Compound & Space group & Case & Functional & Remark & Result \\
\hline
HfSTe & - & sheet, under +2.4% of biaxial strain in its plane & PW91 & doubtful & electron affinity (EA) 4.70 eV \\
ordered WSe$_{1.5}$Te$_{0.5}$ & C2/m, monoclinic & sheet, 2 layers & LAK & - & directionally averaged hole effective mass (harmonic mean) 0.411 m₀ \\
Al$_3$Pd$_2$NiY$_3$ & P$\bar{6}$, hexagonal & - & DFT (PBE) & - & density of states within about 0.4 eV of the Fermi energy 0.685 states/eV per atom; alloy formation enthalpy from the P$\bar{6}$2m parent compounds YPdAl and YNiAl 12.06 meV per atom \\
Al$_5$TaTi$_2$ & P4/mmm, tetragonal & V$_{\mathrm{Al}}$ (q = 0) defect (next to 8 Al and 4 Ti), 32-atom cell, from the pure elements & DFT (PBEsol) & - & ΔE$_f$ 2.13 eV \\